Calculated properties

## clean W(110), reaction [C6H5N]H* + AlEt3 → [C6H5N]AlEt2* + C2H6 (AlEt3 = triethylaluminium) at a full inhibitor layer of aniline (bound by aniline → C6H6N* + ½ H2; 2.7 per nm²), 1.48 nm² supercell
optB88-vdW//r²SCAN+rVV10 results
remark: not checked against measurements
transition-state energy (relative to the separated reactants): -0.22 eV
activation barrier (from the adsorbed state): 1.15 eV
reaction energy (from the separated reactants to the adsorbed products): -1.78 eV
reaction energy (from the separated reactants to the separated products): -1.33 eV

## amorphous HfO2 with 6.7 OH per nm², reaction O-H* + Hf(OiPr)4 → O-Hf(OiPr)3* + iPrOH (Hf(OiPr)4 = tetraisopropoxohafnium) at a full inhibitor layer of bis(dimethylamino)dimethylsilane (bound by SiMe2(NMe2)2 + H* → SiC4H12N* + C2H7N; 1.7 per nm²), 1.19 nm² cell, gas at 10 Pa
transition-state theory on ωB97M-V//r²SCAN+rVV10 results
remark: not checked against measurements; a surface atom is drawn up, over an unknown barrier; crowded by its periodic images; from a constrained structure, not a true saddle; one patch of a glass that a learned potential made; the top may be a constrained point on the way into the layer; with estimated vibrations
log10 of the net rate per site in s⁻¹, ignoring competing reactions (150 °C): -8.0
log10 of the net rate per site in s⁻¹, ignoring competing reactions (250 °C): -7.4
log10 of the net rate per site in s⁻¹, ignoring competing reactions (350 °C): -7.0

## TiN (100), bare, reaction HfCl4 → HfCl3* + Cl* at a full inhibitor layer of butanal (bound by butanal → C4H7O* + ½ H2; 5.6 per nm²), less one molecule per cell,, cell footprint 1.78 nm², gas pressure set to 10 Pa
transition-state theory on optB88-vdW//r²SCAN+rVV10 results
remark: not checked against measurements; from a constrained structure, not a true saddle; other bonds change too; the top may be a constrained point on the way into the layer; with estimated vibrations
log10 of the net rate per site in s⁻¹, ignoring competing reactions (150 °C): -2.4
log10 of the net rate per site in s⁻¹, ignoring competing reactions (250 °C): -2.0
log10 of the net rate per site in s⁻¹, ignoring competing reactions (350 °C): -1.8

## model SiOCH: methylated a-SiO2, 2.8 Si-CH3 nm⁻², 1.4 OH nm⁻², tris(tert-butoxy)(hydroxy)silane adsorbed on a full inhibitor layer of (dimethylamino)trimethylsilane (bound by SiMe3(NMe2) + H* → SiC3H9* + C2H7N; 0.7 per nm²), cell footprint 1.45 nm², gas pressure set to 10 Pa
transition-state theory on HSE06-D3(BJ)//r²SCAN+rVV10 results
remark: not checked against measurements; one patch of a glass that a learned potential made; the slab may have a lower form; with estimated vibrations
log10 of the equilibrium fractional coverage by the intact molecule, ignoring reactions (250 °C): -7.0